DFT results

Compound & Case & Method & Remark & E$_{ad}$ (negative values indicate attraction to the surface) [eV] \\
\hline
AlCl3/freestanding 1L-MoS2 with V_S in the top S plane at a concentration of 1 per 16 sites of that plane & coverage 0.72 per nm², intact & rev-vdW-DF2//r²SCAN+rVV10 & not checked against measurements; counts from the monomer, though the vapour can be largely dimers & -0.79 \\